| Crystal | System | Method | Remark | Substitutional-solute segregation energy to the TiSi₂ fracture surface from bulk TiSi₂ (negative for favorable segregation) [eV] |
|---|---|---|---|---|
| Mn substituting for Si at the coincidence interface of C54 TiSi₂(001) with N-terminated wurtzite AlN(0001̄) | one solute atom per 0.79 nm², matched at 4:9 surface cells, rotated by 0.1°, AlN strained by 2.5% and 1.9%, with a the shortest axis and c the longest | r²SCAN | not checked against measurements; an idealized interface, with no sites tried inside the AlN; the conductor would break within itself first; the fracture surfaces are metastable | -1.53 |
| W substituting for Si at the coincidence interface of C54 TiSi2(001) with Si-terminated 3C-SiC(111) | one solute atom per 0.59 nm², matched at 3:7 surface cells, rotated by 10.7°, SiC strained by 1.6% and 1%, with a the shortest axis and c the longest | r²SCAN | not checked against measurements; an idealized interface, with no sites tried inside the SiC | -1.94 |
| P substituting for Ti at the coincidence interface of C54 TiSi2(001) with N-terminated TiN(111) | one solute atom per 1.38 nm², matched at 7:19 surface cells, rotated by 4.2°, TiN strained by -3.1% and -3.6%, with a the shortest axis and c the longest | r²SCAN | not checked against measurements; an idealized interface, with no sites tried inside the TiN; the fracture surfaces are metastable; the conductor would break within itself first | -6.26 |